Calculated properties

Within AM05, In8Cu2AuCo in No. 139 (remark: doubtful: it includes the strain energy of another functional's geometry) is found to have a formation energy from the elements of 0.01 eV per atom.
Within PBEsol+D3(BJ), montroydite (mercuric oxide) (ε_[100] = -0.75%, uniaxial) (remark: doubtful: it relaxed to a cell whose proportions differ from the given one's by over 8%) is found to have a lowest optical-branch frequency at the BZ center (negative for an imaginary mode) of 42.58 1/cm.